Relaxed structures from a DFT study of these cases:
- C on O's site with added H near the interface of amorphous HfO2 on amorphous InGaZnO4
- C on O's site near the interface of amorphous HfO2 on amorphous InGaZnO4

They can include metastable forms and reference structures, such as a clean host or a free molecule. Learned potentials proposed many of the starting structures, and made any amorphous part.

A periodic cell (CGa20HHf40In20O159Zn20, charge +7), relaxed in r2SCAN:
261
Lattice="11 0 0 0 11 0 0 0 26.3517" pbc="T T T"
O 7.855 1.138 0.067
O 6.021 8.512 0.135
In 1.738 9.419 0.199
O 5.221 0.161 0.4
Ga 0.914 4.567 0.598
O 3.407 8.301 0.699
In 9.452 2.388 0.768
Zn 5.292 2.114 0.946
O 10.344 5.803 0.885
O 0.035 8.249 1.131
O 7.837 9.803 1.448
In 9.869 10.217 1.367
O 4.355 4.961 1.646
O 7.237 5.617 1.599
Zn 7.102 7.761 1.652
O 1.744 5.763 1.778
In 4.837 9.674 1.764
Zn 7.322 0.689 1.95
In 1.986 1.16 1.925
O 1.002 3.072 1.962
O 0.866 10.406 2.017
O 3.78 2.153 2.199
Ga 8.995 5.594 2.194
In 3.555 6.784 2.224
O 6.587 2.606 2.426
Ga 0.439 6.947 2.392
O 9.33 3.769 2.532
Zn 2.946 3.901 2.45
Zn 5.987 4.461 2.536
O 8.745 7.406 2.634
O 5.344 7.864 2.749
O 9.281 0.974 2.752
O 3.321 10.521 2.973
O 6.019 10.955 3.157
O 1.778 7.942 3.334
Zn 8.128 2.65 3.607
Zn 4.463 1.063 3.705
O 10.527 5.978 3.747
Ga 1.717 9.864 3.709
In 0.196 3.92 3.756
O 1.322 0.726 4.232
O 2.18 4.091 4.271
O 5.845 5.106 4.462
O 3.704 6.482 4.557
In 9.158 7.66 4.639
In 5.73 7.29 4.705
Ga 6.876 10.383 4.655
In 10.218 0.498 4.758
O 10.442 9.319 4.793
O 7.297 8.655 4.87
Ga 2.367 7.553 5.106
O 10.247 2.701 5.172
O 4.043 2.245 5.302
O 7.47 3.056 5.443
In 3.853 4.434 5.353
O 8.177 0.401 5.529
O 2.147 9.299 5.533
O 5.438 10.973 5.682
O 7.919 6.307 5.931
Ga 6.886 4.746 5.982
In 2.288 1.022 6.109
Zn 5.743 1.939 6.081
O 1.567 6.351 6.325
Ga 9.073 2.994 6.497
O 4.836 8.113 6.493
Zn 0.384 9.318 6.548
O 0.328 0.315 6.73
O 10.409 6.865 6.682
C 0.424 6.052 6.794
Ga 4.87 9.868 7.022
H 1.277 3.313 7.102
O 5.243 4.739 7.061
O 2.026 2.745 7.343
Ga 7.742 0.354 7.37
O 0.275 4.942 7.42
O 8.369 4.391 7.591
O 3.337 10.745 7.604
Ga 8.785 6.225 7.69
Zn 5.471 6.863 7.728
O 6.541 1.825 7.79
O 9.104 1.834 7.913
O 8.957 10.105 8.055
O 6.297 10.239 8.201
O 0.782 8.892 8.451
O 7.318 7.014 8.576
In 10.513 0.378 8.681
Ga 4.684 4.358 9.002
Ga 2.373 9.851 8.96
Zn 5.375 1.061 9.183
Zn 2.203 2.15 9.164
In 7.741 3.032 9.19
O 4.461 6.215 9.188
O 10.006 6.427 9.337
In 7.704 8.978 9.261
O 4.092 2.677 9.355
Zn 0.634 5.203 9.381
O 1.435 0.295 9.606
O 3.519 8.688 9.826
Ga 10.904 8.14 9.929
O 6.267 4.426 9.987
O 2.341 5.174 10.16
Ga 3.073 6.907 10.447
O 4.305 0.199 10.522
O 9.906 1.037 10.575
O 6.757 1.694 10.558
O 9.374 8.911 10.613
In 6.264 6.48 10.651
O 6.319 8.65 10.768
O 8.64 3.791 10.938
Ga 9.385 5.496 10.924
O 1.708 2.408 11.014
O 1.334 7.677 11
Ga 4.696 9.497 11.083
O 0.002 4.707 11.301
In 8.183 0.53 11.521
Zn 0.661 0.59 11.523
In 3.71 1.812 11.636
Ga 1.833 4.144 11.716
O 8.11 6.493 11.673
O 4.446 6.677 11.774
Zn 6.824 3.312 11.9
O 3.656 3.813 12.226
O 0.347 9.857 12.522
In 9.865 3.07 12.579
In 8.828 8.419 12.664
Ga 4.462 5.27 12.941
Ga 1.142 8.212 12.911
O 4.455 9.456 12.865
O 7.957 2.044 13.025
O 7.858 10.314 13.089
O 10.961 1.482 13.21
O 6.218 4.615 13.157
O 2.87 0.968 13.321
O 10.524 7.283 13.264
O 1.203 3.891 13.495
O 2.099 6.619 13.459
Zn 5.859 8.578 13.739
Zn 7.807 5.8 13.794
O 9.506 4.623 13.926
O 7.425 7.66 13.94
Zn 10.566 10.675 14.042
Zn 3.344 10.256 14.222
Hf 0.346 5.654 14.256
Hf 1.611 2.076 14.466
O 1.912 8.823 14.699
Hf 7.534 0.913 14.756
O 4.313 5.53 14.755
O 5.771 2.246 15.11
Hf 3.086 7.15 15.301
Hf 5.703 4.22 15.443
O 4.798 8.248 15.382
O 9.184 10.904 15.359
O 0.851 0.338 15.522
O 7.415 5.137 15.659
O 8.584 2.35 15.768
O 3.034 2.671 15.797
O 6.167 10.781 15.764
O 0.268 2.846 15.864
O 1.737 5.626 15.876
O 10.269 6.006 15.941
O 3.411 10.714 16.102
Hf 9.222 4.276 16.245
Hf 4.59 1.246 16.526
Hf 10.184 1.218 16.608
Hf 1.362 9.708 16.743
Hf 5.922 9.034 16.881
O 7.568 7.973 16.973
O 2.463 7.849 17.143
O 10.87 8.242 17.148
Hf 1.843 3.384 17.433
O 5.456 4.357 17.378
Hf 0.668 6.404 17.503
O 10.933 4.317 17.674
O 10.534 10.595 17.817
O 5.909 1.494 18.025
O 8.357 4.649 18.004
O 5.135 7.41 17.977
Hf 9.097 8.742 18.144
O 3.519 2.295 18.231
Hf 6.807 6.127 18.209
O 9.399 2.002 18.301
O 2.28 10.216 18.381
O 1.082 1.901 18.485
O 7.975 10.371 18.533
O 2.163 5.143 18.581
O 5.118 9.95 18.561
Hf 3.591 8.492 19.019
Hf 5.241 3.238 19.133
Hf 9.866 3.817 19.342
O 8.171 7.204 19.254
O 10.654 6.106 19.364
Hf 9.704 0.439 19.619
Hf 2.573 0.856 19.618
Hf 6.344 0.287 19.714
O 1.726 7.743 19.694
O 5.948 5.285 19.801
O 10.044 8.878 19.99
O 6.871 2.535 20.136
O 4.58 1.318 20.346
Hf 1.447 5.739 20.411
O 0.534 0.18 20.61
O 8.717 4.839 20.626
O 3.004 9.943 20.625
O 9.74 2.204 20.749
O 4.141 3.89 20.741
O 0.489 4.006 20.741
O 4.317 7.63 20.694
O 8.13 0.19 20.884
Hf 9.334 6.784 20.934
Hf 0.871 9.118 21.006
O 2.277 1.992 21.326
O 5.984 9.986 21.441
Hf 4.706 5.753 21.553
Hf 7.481 3.633 21.677
O 0.242 7.041 21.796
Hf 0.405 2.225 21.859
O 7.911 7.893 21.896
O 2.608 5.962 22.044
Hf 4.111 2.355 22.228
Hf 4.178 9.316 22.22
O 6.499 5.274 22.414
Hf 7.851 9.873 22.375
O 2.113 8.709 22.626
O 10.051 9.578 22.558
O 4.032 0.307 22.815
O 6.141 2.469 22.825
O 9.006 5.801 22.929
O 5.08 7.446 23.144
O 8.683 3.002 23.183
O 4.157 4.302 23.166
O 0.624 0.884 23.549
O 0.433 3.425 23.515
Hf 7.268 6.836 23.52
Hf 1.596 6.985 23.474
O 8.512 0.222 23.967
O 7.12 8.851 24.098
Hf 9.776 4.439 24.224
O 3.214 2.2 24.269
Hf 10.391 10.451 24.269
O 6.129 0.366 24.492
Hf 7.276 2.066 24.49
O 3.895 9.42 24.515
O 0.126 6.071 24.64
Hf 4.143 0.394 24.836
O 3.023 6.403 24.889
O 0.639 8.701 24.89
Hf 1.245 2.137 25.056
Hf 4.08 4.361 25.065
O 5.646 5.855 25.197
Hf 4.597 7.65 25.179
O 8.383 6.545 25.3
O 5.582 3.014 25.609
O 8.314 3.662 25.577
O 9.27 9.335 25.718
Hf 7.233 10.091 25.724
Hf 10.133 7.388 25.808
O 10.803 3.458 25.922
O 2.315 3.809 25.978
O 2.378 0.473 26.144
O 10.718 0.793 26.147
Zn 7.118 5.064 26.129

A periodic cell (CGa20HHf40In20O159Zn20, charge +7), relaxed in r2SCAN:
261
Lattice="11 0 0 0 11 0 0 0 26.3517" pbc="T T T"
O 7.871 1.152 0.063
O 6.037 8.509 0.147
In 1.78 9.438 0.178
O 5.269 0.162 0.424
Ga 0.931 4.563 0.604
O 3.443 8.312 0.74
In 9.542 2.311 0.763
O 10.409 5.793 0.846
Zn 5.303 2.123 0.885
O 0.234 8.17 1.141
O 4.43 5.039 1.563
O 7.675 9.854 1.563
O 7.338 5.714 1.692
Zn 7.109 7.779 1.676
In 9.75 9.8 1.703
In 1.961 1.184 1.819
O 1.82 5.712 1.841
In 4.882 9.69 1.801
O 0.958 3.063 1.949
Zn 7.309 0.761 1.992
O 0.784 10.431 1.959
O 3.766 2.2 2.106
Ga 9.125 5.652 2.183
O 6.595 2.632 2.326
In 3.628 6.816 2.289
Zn 3.019 3.959 2.385
Zn 6.016 4.489 2.494
Ga 0.627 6.97 2.472
O 8.938 7.633 2.492
O 9.325 0.954 2.576
O 9.365 3.799 2.566
O 5.399 7.895 2.836
O 3.278 10.585 2.886
O 5.979 0.024 3.33
O 1.935 7.957 3.449
Zn 4.42 1.158 3.593
Zn 8.054 2.851 3.608
Ga 1.657 9.869 3.598
O 10.527 6.021 3.679
In 0.3 3.981 3.77
O 1.313 0.776 4.191
O 2.31 4.067 4.211
O 5.865 4.976 4.423
In 10.254 0.803 4.49
O 10.565 9.413 4.513
In 9.261 7.653 4.598
Ga 7.036 10.346 4.636
O 3.803 6.488 4.653
In 5.903 7.146 4.74
O 7.409 8.606 4.806
O 10.295 2.869 5.215
O 7.309 2.825 5.342
Ga 2.739 7.79 5.311
O 8.456 0.319 5.358
O 3.999 2.03 5.361
In 3.917 4.419 5.408
O 2.25 9.56 5.469
O 7.84 6.264 5.8
Ga 7.071 4.54 5.917
In 2.44 0.75 6.013
Zn 5.762 1.88 6.033
O 6.074 10.855 6.154
Zn 0.328 9.723 6.271
O 1.464 6.77 6.37
O 4.735 8.141 6.454
O 10.249 6.833 6.556
O 0.536 0.527 6.923
C 0.421 7.319 6.895
Ga 10.026 3.253 6.977
O 5.541 4.779 7.045
Ga 7.874 0.581 7.118
Ga 5.026 9.792 7.234
O 3.023 4.299 7.387
O 8.497 4.352 7.424
H 2.414 5.051 7.381
Ga 8.673 6.219 7.636
O 3.471 10.788 7.649
Zn 5.413 6.795 7.664
O 0.499 8.328 7.659
O 6.547 1.783 7.817
O 9.156 1.878 7.876
O 8.81 10.256 8.043
O 0.41 3.701 8.074
O 7.229 7.071 8.494
In 10.458 0.465 8.739
Ga 4.662 4.327 8.757
O 5.936 10.037 8.804
Zn 2.063 3.077 8.883
In 7.71 3.045 9.085
Zn 5.349 1.007 9.176
Zn 0.464 5.303 9.162
O 9.781 6.114 9.191
O 4.414 6.162 9.181
O 3.973 2.655 9.275
In 7.728 8.978 9.267
Ga 2.806 10.162 9.264
O 1.048 10.38 9.699
O 3.62 8.603 9.819
O 6.216 4.35 9.894
O 2.071 5.227 10.13
O 4.003 0.11 10.422
Ga 3.02 6.875 10.454
O 6.662 1.625 10.558
In 6.198 6.4 10.601
O 9.364 8.862 10.626
O 9.939 0.932 10.661
O 1.524 2.429 10.738
Ga 0.173 9.058 10.722
Ga 9.336 5.395 10.846
O 8.639 3.65 10.884
O 6.495 8.54 10.956
Ga 4.868 9.441 10.988
O 1.422 7.774 11.128
In 3.516 1.898 11.392
In 8.127 0.507 11.512
Zn 0.693 0.778 11.701
Ga 1.598 4.133 11.704
O 8.029 6.316 11.662
Zn 6.724 3.251 11.822
O 10.838 4.872 11.774
O 4.398 6.644 11.779
O 3.461 3.845 12.094
O 0.344 9.823 12.463
In 8.663 8.233 12.595
In 9.701 3.055 12.684
O 4.591 9.639 12.778
Ga 4.345 5.201 12.915
O 2.562 0.933 13.009
O 7.798 1.974 13.037
Ga 1.143 8.121 13.042
O 6.088 4.5 13.122
O 8.219 10.274 13.11
O 10.755 1.444 13.313
O 10.466 7.317 13.353
O 1.145 3.724 13.539
O 2.041 6.48 13.485
Zn 5.71 8.465 13.715
Zn 7.656 5.696 13.789
O 7.277 7.559 13.921
Zn 10.189 10.615 13.938
O 9.346 4.556 14.046
Zn 3.288 10.283 14.046
Hf 0.245 5.557 14.197
Hf 1.541 1.934 14.529
O 1.95 8.779 14.637
O 4.25 5.485 14.733
Hf 7.422 0.928 14.821
O 5.685 2.218 15.169
Hf 3.019 7.065 15.316
O 0.647 0.196 15.433
O 4.711 8.207 15.371
Hf 5.603 4.192 15.484
O 8.977 10.848 15.502
O 7.301 5.126 15.7
O 8.498 2.347 15.776
O 2.978 2.64 15.779
O 6.036 10.75 15.753
O 0.238 2.737 15.916
O 1.656 5.552 15.868
O 10.208 5.971 15.916
O 3.228 10.815 15.897
Hf 9.138 4.267 16.269
Hf 4.511 1.203 16.553
Hf 10.079 1.153 16.607
Hf 1.313 9.695 16.716
Hf 5.88 8.985 16.855
O 7.54 7.961 16.982
O 2.392 7.825 17.123
O 10.81 8.233 17.122
Hf 1.787 3.374 17.436
O 5.352 4.354 17.403
Hf 0.59 6.379 17.468
O 10.865 4.303 17.656
O 10.542 10.589 17.846
O 5.888 1.484 18.023
O 8.29 4.642 18.031
O 5.083 7.398 17.963
O 3.485 2.265 18.213
Hf 6.777 6.122 18.22
Hf 9.067 8.74 18.16
O 9.363 1.988 18.305
O 2.311 10.258 18.296
O 5.088 9.956 18.5
O 1.054 1.962 18.595
O 2.106 5.143 18.559
O 7.97 10.38 18.552
Hf 3.552 8.498 19.016
Hf 5.216 3.212 19.14
O 10.622 6.119 19.35
O 8.135 7.206 19.267
Hf 9.847 3.804 19.353
Hf 9.693 0.439 19.637
Hf 2.555 0.856 19.63
Hf 6.34 0.283 19.718
O 1.701 7.775 19.703
O 5.928 5.284 19.809
O 10.014 8.881 20.008
O 6.858 2.53 20.139
O 4.567 1.316 20.34
Hf 1.421 5.761 20.391
O 0.532 0.175 20.607
O 8.706 4.835 20.636
O 2.994 9.946 20.602
O 4.136 3.888 20.749
O 0.465 4.03 20.735
O 4.308 7.64 20.685
O 9.725 2.204 20.755
O 8.123 0.2 20.904
Hf 9.312 6.784 20.945
Hf 0.834 9.127 21.044
O 2.282 2.006 21.33
O 5.988 9.982 21.436
Hf 4.705 5.757 21.55
Hf 7.465 3.632 21.688
Hf 0.406 2.232 21.84
O 0.229 7.049 21.795
O 7.907 7.907 21.91
O 2.6 5.962 22.022
Hf 4.113 2.363 22.237
Hf 4.186 9.315 22.206
O 6.499 5.289 22.413
Hf 7.885 9.883 22.406
O 2.119 8.71 22.626
O 10.059 9.606 22.596
O 4.033 0.301 22.81
O 6.138 2.467 22.831
O 8.994 5.817 22.934
O 8.672 3.019 23.2
O 4.161 4.328 23.169
O 5.094 7.475 23.153
O 0.65 0.88 23.477
O 0.416 3.443 23.489
Hf 7.272 6.849 23.542
Hf 1.613 6.982 23.46
O 8.53 0.217 24.017
O 7.184 8.862 24.142
Hf 9.759 4.462 24.242
O 3.245 2.209 24.257
Hf 10.415 10.509 24.338
O 6.144 0.369 24.502
Hf 7.285 2.092 24.517
O 3.891 9.424 24.532
O 0.136 6.094 24.613
Hf 4.16 0.4 24.824
O 3.041 6.416 24.891
O 0.636 8.729 24.896
Hf 1.232 2.181 24.984
Hf 4.102 4.388 25.07
O 5.697 5.879 25.2
Hf 4.612 7.667 25.198
O 8.432 6.561 25.316
O 5.593 3.029 25.577
O 8.306 3.694 25.597
Hf 10.191 7.394 25.824
Hf 7.254 10.132 25.767
O 10.808 3.505 25.903
O 9.315 9.375 25.906
O 10.833 0.927 25.967
O 2.341 3.817 25.991
O 2.427 0.465 26.137
Zn 7.176 5.138 26.186

A periodic cell (CGa20HHf40In20O159Zn20, charge +7), relaxed in HSE06:
261
Lattice="11 0 0 0 11 0 0 0 26.3517" pbc="T T T"
O 7.883 1.096 0.057
O 6.032 8.473 0.148
In 1.765 9.452 0.134
O 5.279 0.112 0.449
Ga 0.94 4.481 0.611
O 3.414 8.269 0.626
In 9.533 2.233 0.734
O 10.439 5.787 0.827
Zn 5.235 2.062 0.975
O 0.198 8.14 1.069
O 4.316 4.894 1.568
O 7.27 5.63 1.6
O 7.72 9.798 1.552
Zn 7.03 7.691 1.681
In 9.774 9.753 1.749
In 1.956 1.142 1.804
In 4.837 9.614 1.781
O 0.785 10.418 1.772
O 1.002 3.028 1.934
O 1.771 5.551 1.947
Zn 7.235 0.646 2.014
Ga 9.048 5.608 2.086
In 3.557 6.731 2.059
O 3.752 2.097 2.257
Ga 0.529 6.867 2.331
O 6.573 2.539 2.403
O 9.37 3.787 2.447
Zn 5.98 4.404 2.419
O 8.853 7.507 2.423
Zn 3.02 3.842 2.613
O 9.239 1.039 2.656
O 3.193 10.461 2.749
O 5.231 7.78 2.849
O 1.903 7.859 3.2
O 5.894 10.825 3.354
Zn 8.163 2.632 3.482
Ga 1.577 9.867 3.54
In 0.173 3.952 3.631
O 10.457 5.982 3.638
Zn 4.239 0.866 3.753
O 10.466 9.455 3.893
O 1.178 0.771 3.964
O 5.763 5.057 4.239
O 2.131 3.783 4.458
In 9.357 7.786 4.452
In 10.206 0.483 4.585
Ga 6.905 10.168 4.703
In 5.676 7.105 4.799
O 7.397 8.405 4.819
O 3.537 6.292 4.982
Ga 2.341 7.598 5.007
O 8.288 0.274 5.313
O 10.625 2.763 5.266
O 7.938 3.218 5.313
O 2.267 9.367 5.265
O 3.689 1.611 5.423
In 1.67 1.911 5.715
Ga 6.574 4.322 5.667
O 0.596 7.281 5.731
In 3.419 4.445 5.934
O 5.963 10.732 6.226
Ga 9.347 3.127 6.509
O 6.904 5.948 6.457
O 9.655 6.836 6.545
O 4.897 8.017 6.547
O 0.381 0.441 6.607
Zn 5.122 1.577 6.582
C 10.962 6.668 6.631
O 5.199 3.6 6.694
Zn 1.491 9.845 6.93
Ga 7.72 0.456 7.102
Ga 4.863 9.653 7.281
O 2.05 3.345 7.405
O 0.486 5.949 7.51
O 9.142 1.747 7.702
Ga 8.282 6.05 7.708
O 8.91 4.348 7.839
Zn 5.408 6.657 7.773
O 3.23 10.319 7.771
O 6.556 1.681 7.91
O 3.946 5.386 8.012
O 8.561 10.153 8.056
O 0.306 9.158 8.404
In 10.417 0.134 8.528
Zn 2.055 5.042 8.515
Ga 4.91 3.878 8.63
H 10.607 6.175 8.801
O 7.125 6.995 8.816
O 5.751 9.938 8.862
Zn 2.119 2.16 8.977
In 7.993 2.853 9.191
O 4.11 2.383 9.338
Zn 5.514 0.819 9.43
O 9.94 6.566 9.413
In 7.51 8.984 9.377
O 6.384 4.409 9.544
Ga 2.792 10.143 9.545
O 1.427 0.371 9.574
Ga 10.716 8.367 9.923
O 3.409 8.529 10.2
O 2.051 5.443 10.337
O 9.82 1.044 10.36
O 6.857 1.629 10.626
O 9.188 9.115 10.684
O 4.116 10.995 10.696
In 6.435 6.258 10.834
O 1.605 2.552 10.873
O 8.799 3.783 10.903
Ga 9.591 5.475 10.927
Ga 2.641 7.025 11.134
O 1.009 7.99 11.096
O 6.434 8.474 11.106
Ga 4.785 9.237 11.27
Zn 0.532 0.794 11.417
In 3.548 1.834 11.508
O 4.452 6.501 11.506
In 8.325 0.417 11.557
Ga 1.73 4.205 11.728
O 8.318 6.482 11.677
Zn 6.904 3.172 11.866
O 10.964 4.958 11.976
O 3.611 3.785 12.133
O 0.226 10.114 12.501
O 6.294 4.794 12.578
In 9.795 3.159 12.743
In 8.693 8.401 12.679
Ga 4.481 5.212 12.8
O 8.013 2.014 13.039
Ga 0.973 8.481 12.964
O 4.42 9.29 13.035
O 2.174 6.85 13.091
O 0.07 1.684 13.223
O 7.778 10.351 13.166
O 2.952 1.061 13.309
O 10.468 7.519 13.468
O 1.417 3.992 13.637
Zn 7.628 5.751 13.805
O 9.4 4.683 14.041
O 7.392 7.606 13.985
Zn 5.917 8.69 14.02
Hf 0.254 5.751 14.121
Zn 10.558 10.876 14.066
Zn 3.337 10.365 14.191
Hf 1.775 2.205 14.494
O 4.332 5.589 14.582
O 1.9 8.903 14.641
Hf 7.535 0.945 14.796
O 5.815 2.235 15.231
Hf 3.137 7.316 15.168
O 9.164 10.972 15.398
O 0.828 0.321 15.514
O 7.115 4.888 15.518
O 1.697 5.917 15.631
O 4.862 8.258 15.605
O 8.73 2.419 15.726
Hf 5.279 4.136 15.663
O 3.29 2.886 15.84
O 6.173 10.745 15.774
O 10.232 5.98 15.912
O 0.58 2.733 16.012
O 3.308 10.824 16.062
Hf 8.99 4.392 16.189
Hf 4.676 1.121 16.631
Hf 10.226 1.268 16.626
Hf 1.364 9.723 16.73
O 7.634 7.744 17.013
O 2.525 7.911 17.081
O 10.882 8.236 17.12
Hf 6.117 9.066 17.084
Hf 0.648 6.38 17.373
Hf 1.865 3.315 17.547
O 10.888 4.291 17.634
O 5.325 4.485 17.55
O 10.463 10.596 17.789
O 8.257 4.686 18.003
O 6.029 1.573 18.066
O 5.247 7.549 18.19
Hf 9.12 8.676 18.156
O 9.373 1.935 18.33
O 3.546 2.199 18.252
O 7.639 10.068 18.321
Hf 6.807 6.169 18.361
O 2.213 10.233 18.403
O 2.132 5.173 18.477
O 4.963 10.162 18.455
O 1.067 1.908 18.656
Hf 3.58 8.559 19.028
Hf 5.282 3.225 19.226
Hf 9.863 3.747 19.297
O 10.665 6.206 19.309
O 8.193 7.241 19.371
Hf 6.39 0.3 19.701
Hf 9.914 0.401 19.656
Hf 2.648 0.824 19.675
O 1.77 7.788 19.707
O 10.097 9.08 19.935
O 6.012 5.262 19.957
O 6.914 2.553 20.223
Hf 1.444 5.792 20.332
O 4.652 1.34 20.373
O 8.762 4.791 20.596
O 3.075 9.954 20.63
O 8.216 0.083 20.701
O 0.673 0.19 20.672
O 9.836 2.16 20.745
O 0.49 4.054 20.659
O 4.323 7.661 20.735
O 4.146 3.907 20.763
Hf 9.367 6.7 20.962
Hf 0.902 9.129 21.042
O 2.353 2.041 21.319
O 6.056 10.009 21.436
Hf 4.704 5.775 21.603
Hf 7.48 3.713 21.74
Hf 0.483 2.276 21.832
O 0.256 7.079 21.756
O 8.02 7.905 21.927
O 2.589 5.946 21.995
Hf 4.248 9.318 22.229
Hf 4.157 2.381 22.259
Hf 7.957 9.892 22.35
O 6.493 5.316 22.502
O 2.174 8.694 22.622
O 10.11 9.639 22.553
O 4.077 0.319 22.816
O 6.169 2.5 22.869
O 8.997 5.753 22.891
O 8.697 3.016 23.193
O 4.172 4.339 23.18
O 5.15 7.471 23.165
Hf 1.625 6.97 23.442
O 0.678 0.901 23.453
O 0.442 3.465 23.483
Hf 7.319 6.886 23.523
O 8.553 0.245 23.938
O 7.233 8.887 24.105
O 3.278 2.222 24.249
Hf 9.776 4.438 24.248
Hf 10.426 10.531 24.311
O 6.173 0.35 24.521
Hf 7.31 2.057 24.518
O 3.955 9.431 24.5
O 0.117 6.108 24.563
Hf 4.195 0.406 24.825
O 3.023 6.418 24.861
O 0.639 8.739 24.856
Hf 1.252 2.166 24.971
Hf 4.103 4.325 25.087
Hf 4.604 7.644 25.174
O 5.617 5.841 25.273
O 8.436 6.521 25.277
O 5.568 2.96 25.641
O 8.311 3.647 25.583
Hf 10.184 7.415 25.77
Hf 7.271 10.1 25.772
O 10.83 0.924 25.911
O 10.797 3.465 25.901
O 2.317 3.811 25.941
O 9.32 9.375 25.852
O 2.441 0.485 26.086
Zn 7.147 5.07 26.108
